Crystal; Space group; System; Method; Remark; Result
rutile TiO2 with 1 Hf for Ti in 8 formula units; -; (001) film at -2% biaxial strain, space group C2/m, the ideal rutile cell's axes a ≤ b; PBEsol; "the same calculation in r2SCAN+rVV10 missed its lab check; r2SCAN+rVV10 missed a lab check of how strain shifts anatase's soft mode; undoped rutile TiO2 comes out much too soft"; "frequency of the soft mode polarized along a 51 cm⁻¹; soft-mode frequency along the b axis 51 cm⁻¹; soft-mode wavenumber along c 51 cm⁻¹; soft-mode fraction of the ionic dielectric constant along a 0.23; ratio of the soft-mode dielectric strength to the ionic permittivity along b 0.23; fraction of the c-axis ionic permittivity due to the soft mode 0.47"
(CH3)3CNH2 adsorbed on Al-terminated Al3Ta(110); -; -; detailed balance with unit sticking on optB88-vdW//rev-vdW-DF2; the same calculation in rev-vdW-DF2 missed its lab check on binding energies; "desorption rate constant at 200 °C, log10(k/s⁻¹) 5.1; desorption rate constant at 300 °C, log10(k/s⁻¹) 7.1; desorption rate constant at 400 °C, log10(k/s⁻¹) 8.6"
H_i in a-In-Ga-Zn-O (In:Ga:Zn = 1:2:1); -; sample #5, 171 atoms; HISS + transition-state theory with r²SCAN prefactors; "a learned potential made the glass; the activation energy is too high, to judge by measurements"; "Arrhenius Ea of defect diffusivity D, charge +1, 100–400 °C 1.24 eV; log₁₀(D₀ / cm² s⁻¹) for charge state +1, 100–400 °C -1.7"
hexagonal VSi2; -; -; RPBE + Boltzmann transport; the same calculation in r2SCAN missed its lab check; "ρph along the a axis at 295 K 67.5 μΩ·cm; c-axis phonon-limited resistivity at 295 K 36.0 μΩ·cm; average electrical resistivity over crystal directions at 295 K, phonon scattering only 52.3 μΩ·cm"
amorphous SiO2 with 4.1 OH per 100 Å² of surface; -; "reaction O-H* + RuCp2 → O-Ru(C5H5)* + CpH (RuCp2 = bis(cyclopentadienyl)ruthenium) at a full inhibitor layer of acetic acid (bound by AcOH + OH* → C2H3O2* + H2O; 3.4 per nm²), lateral cell area: 1.45 nm²"; optB88-vdW//r²SCAN+rVV10; "not checked against measurements; one patch of a glass that a learned potential made; the slab has a lower form"; reaction energy to the adsorbed products, relative to the separated reactants 1.46 eV
gas-phase reaction CH3CH(CH3)OH → CH3CHOH + CH3; -; -; a collision-limit estimate on ωB97M-V//PBE0-D3(BJ) with Lindemann falloff; not checked against measurements; log10(k_max / s⁻¹) at 300 °C in 100 Pa N2, with k_max an upper bound on the rate constant -13.8
amorphous In-Ga oxide (In:Ga = 1:5); -; "O atom (bonded to 1 In and 2 Ga; 2.64 Å from the defect) at an O vacancy holding one H (charge -1; as H on metal; the missing O was bonded to 3 Ga; nearest metals Ga at 2.1 Å, Ga at 2.2 Å, Ga at 2.3 Å, Ga at 3.1 Å and Ga at 3.7 Å)"; HSE06 on r²SCAN geometries; "such values missed their lab check; a learned potential made the glass; metals trap two of the electrons, and in HSE06 such forms are almost never as stable as charge +1; includes a lasting rearrangement of the glass"; ¹⁷O quadrupole coupling constant (C_Q) 6.98 MHz
hexagonal MoS2; P63/mmc; cleavage along the (0001) plane, 2H stacking, split between two sulfur planes initially separated by 3.10 Å; r²SCAN+rVV10; -; "traction at a rigid opening displacement of 1.05 Å 1.60 GPa; traction at a rigid opening displacement of 1.4 Å 1.28 GPa; traction at a rigid opening displacement of 1.9 Å 0.88 GPa; traction at a rigid opening displacement of 2.6 Å 0.53 GPa; traction at a rigid opening displacement of 3.6 Å 0.27 GPa"
a rearranged form of amorphous InGaZnO4 with OH, after replacing 5.2 OH per nm² by F; -; 1.16 nm² cell; r²SCAN+rVV10; "from a provisional projection; one patch of a glass that a learned potential made"; "mean F-In ICOHP (added F bonded to 1 Ga and 1 In) -3.19 eV; mean F-In bond order ICOBI (added F bonded to 1 Ga and 1 In) 0.32; mean F-Ga ICOHP (added F bonded to 1 Ga and 1 In) -4.87 eV; mean F-Ga bond order ICOBI (added F bonded to 1 Ga and 1 In) 0.44"
polar orthorhombic ZrO2 (space group Pca2_1) with 12.5% of the cations replaced by Gd and 12.5% by Nb; -; cell and ions relaxed to zero stress, single Zr24Gd4Nb4O64 SQS cell, single-domain state, 1 along the long axis, 3 along P measured from the fluorite phase; r2SCAN; not checked against measurements; effective d33,f of a film clamped by its substrate, along c -8.37 pm/V
TiCl4 adsorbed on bare GaAs(110); -; coverage 0.74 per nm², intact; RPBE-D3//r²SCAN+rVV10; the same calculation in r2SCAN+rVV10 missed its lab check; adsorption energy (negative if bound) -0.72 eV
the reaction RuF2* → RuF* + F* on Ru/Si-terminated CsCl-type RuSi(110); -; -; harmonic transition-state theory on rev-vdW-DF2; this method missed its lab check on barriers; "log10 of the rate constant of the forward reaction in s⁻¹ at 200 °C 9.6; log10 of the rate constant of the forward reaction in s⁻¹ at 300 °C 10.3; log10 of the rate constant of the forward reaction in s⁻¹ at 400 °C 10.7; base-10 logarithm of the per-site reverse rate constant in s⁻¹ at 300 °C and unit coverages 2.7"
gas-phase reaction CoCl2(PH3) → CoCl2 + PH3; -; -; a collision-limit estimate on ωB97M(2)//PBE0-D3(BJ); not checked against measurements; "upper bound on log10(k∞/s⁻¹) at 200 °C 8.7; upper bound on log10(k∞/s⁻¹) at 300 °C 10.0; upper bound on log10(k∞/s⁻¹) at 400 °C 10.8"
gaseous IrCp(CO)(py)⁻; -; doublet, anion of: carbonyl(cyclopentadienyl)(pyridine)iridium; ωB97X-D3(BJ); -; "Hirshfeld partial charge on iridium 0.08 e; net Hirshfeld charge on the C₅H₅ ligand -0.30 e; charge on the carbonyl ligand from Hirshfeld population analysis -0.24 e; Hirshfeld charge on the pyridine ligand -0.54 e; Hirshfeld Nα − Nβ for the Ir atom 0.01; total Hirshfeld spin population of the C5H5 fragment 0.01"
gas-phase dissociation GaMe(nPr) → Ga(nPr) + CH3; -; -; ωB97M-V//ωB97X-D3(BJ); not checked against measurements; bond dissociation energy at 0 K 1.43 eV
insertion reaction TiCl4 + SiF2 → Ti(SiClF2)Cl3 in the gas phase; -; -; ωB97X-D3(BJ); -; "Hirshfeld (stockholder) charge of titanium in the product 0.36 e; Hirshfeld (stockholder) charge of silicon in the product 0.36 e"
dissociative ionization of gas-phase SeS2 by electron impact to give SeS⁺ + S + 2e⁻; -; -; CCSD(T)//ωB97X-D3(BJ); not checked against measurements; reaction threshold energy from thermochemistry at 0 K 11.36 eV
vacant Ga site with added H near the interface between amorphous HfO2 and the amorphous InGa3Zn2O8 beneath it; -; depth in a-InGa3Zn2O8 = 3.0 Å, relative to interface 1; TASK; "one site in one model; one charge is only metastable; the glass itself may hold the carrier; the passivant doesn't stay bonded at the defect; the defect moves or rebonds away from this site; includes a wider rearrangement of the stack; its depth differs with its charge; the same calculation in HSE06 missed its lab check"; (+3/+1) charge transition level above the a-InGa3Zn2O8 VBM -0.30 eV
intermediate 1 in the scission of the Si-Ge bond of SiGe (cluster model Si(GeH3)3-GeH3) by the HF2⁻ anion in an aqueous medium; -; "3 further explicit waters, etchant at 1 mol/L, associative path; at this point: adduct"; B3LYP-D4/C-PCM; -; "r(Si–Ge_leaving) 2.397 Å; new Si–F bond length 1.962 Å; angle of the new bond relative to the bond to the leaving group 84 degrees"
amorphous HfO2 with 6.7 OH per 100 Å² of surface; -; inhibitor layer of diethyl disulfide (bound by Et2S2 → Et2S2*), lateral cell area: 1.19 nm²; HSE06-D3(BJ)//r²SCAN+rVV10; "r2SCAN+rVV10 missed its lab check on layers' densities and losses; one more molecule would fit; one patch of a glass that a learned potential made; this layer may not form"; saturation coverage θ_sat (filled until no sites remain or further molecules gain over 0.5 eV less than the first) 0.8 molecules per nm²
the gas-phase reaction WF6 + SiH3OH → W(OSiH3)F5 + HF; -; "second reactant: a molecular model of a lone silanol, in its smallest model; surface modeled: silica"; transition-state theory with Eckart tunneling on ωB97M-V//ωB97X-D3(BJ); not checked against measurements; "log10 of the high-pressure-limit rate constant (cm³ molecule⁻¹ s⁻¹) at 100 °C -22.7; log10 of the high-pressure-limit rate constant (cm³ molecule⁻¹ s⁻¹) at 200 °C -21.0; log10 of the high-pressure-limit rate constant (cm³ molecule⁻¹ s⁻¹) at 300 °C -19.8; log10 of the high-pressure-limit rate constant (cm³ molecule⁻¹ s⁻¹) at 400 °C -19.0"
coherent, periodic (111) multilayer of perovskite-phase SrTiO3 and SrHfO3; -; 2/2 cation-layer stacking, stress-free; PBEsol; not checked against measurements; ΔE vs. 0.5 SrTiO3 (perovskite) + 0.5 SrHfO3 (perovskite) 78.8 meV per formula unit
CHNC(CH3)NC on the (0001) surface of ruthenium; -; -; rev-vdW-DF2; -; "q_ads (Bader) -0.89 e; adsorbate-induced work function change, one adsorbate per 1.02 nm² -0.63 eV; upper end of the adsorbate's harmonic vibrational spectrum 3065 cm⁻¹"
HfO2 in the polar orthorhombic Pca2_1 structure with Sc replacing 6.25% of the cations and O vacancies on 1.56% (compensating) and 1.56% (uncompensated) of the O sites; -; zero stress, single Hf30Sc2O62 SQS cell, homogeneous polarization switching with polar and spacer layers interchanged; HSE06 on r²SCAN+rVV10 geometries; another path to the same state is lower; computed energy gap (at the transition state) 2.27 eV
polar orthorhombic (Pca21) HfO2 with Cd on 6.25% of the cation sites and compensating vacancies on 3.12% of the O sites; -; stress-free, one quasi-random Hf30Cd2O62 cell; r2SCAN; not checked against measurements; direction-averaged optical permittivity 4.66
the gas-phase reaction RuCpEt(CO)2 + HF → RuEtF(CO)2 + CpH; -; -; transition-state theory on CCSD(T)//PBE0-D3(BJ); "not checked against measurements; the saddle lies below the separated products; the barrier from the reactants' complex may be much higher"; "log10 of the reaction frequency per molecule (s⁻¹) in 100 Pa of co-reactant at 200 °C -10.9; log10 of the reaction frequency per molecule (s⁻¹) in 100 Pa of co-reactant at 300 °C -8.6; log10 of the reaction frequency per molecule (s⁻¹) in 100 Pa of co-reactant at 400 °C -6.9"
PdP3; Im-3; r2SCAN structure; LAK; -; "Sharvin conductance per unit area through the (001) plane 0.289 ×10¹⁵ S/m²; Sharvin conductance per unit area through the (110) plane 0.287 ×10¹⁵ S/m²; Sharvin conductance per unit area through the (111) plane 0.291 ×10¹⁵ S/m²"
gaseous LuMe; -; name: methyllutetium; CCSD(T)//ωB97X-D3(BJ); not checked against measurements; "vertical IE 6.53 eV; AIE 6.56 eV"
AlN(10-10) with NH2 on every surface Al and H on every surface N, one per atom; -; reaction N-H* + AlMe2(OiPr) → N-AlMe(OiPr)* + CH4 (first ligand exchange), 0.93 nm² slab cell; HSE06-D3(BJ)//r²SCAN+rVV10; "r2SCAN+rVV10 missed its lab check on barriers; a higher saddle may lie on the way; other bonds change too"; "Ea (relative to the adsorbed state) 1.21 eV; apparent activation energy (TS relative to the separated reactants) -0.65 eV; reverse barrier height with respect to the products in their adsorbed state 2.11 eV"
S vacancy near the interface of amorphous HfO2 on single-layer MoS2; -; 1.5 Å into the monolayer MoS2 from interface 2, at a site bonded to 3 Mo, Fermi level at the VBM of monolayer MoS2, against orthorhombic S8; HSE06+D3(BJ); "one site in one model; not checked against measurements"; "E^f (q = +1) 3.35 eV; E^f (q = 0) 3.53 eV; E^f (q = -2) 6.97 eV"
dissociative electron attachment to gas-phase GaH(OH)2 yielding Ga(OH)2⁻ + H; -; -; CCSD(T)//ωB97X-D3(BJ); not checked against measurements; reaction threshold energy from thermochemistry at 0 K 1.34 eV
missing oxygen atom in amorphous In-Zn oxide with an In-to-Zn atomic ratio of 2:1; -; -; r2SCAN; "a learned potential made the glass; not checked against measurements"; sample-to-sample standard deviation of the long-range migration barrier out of the deepest site, charge state +2 0.25 eV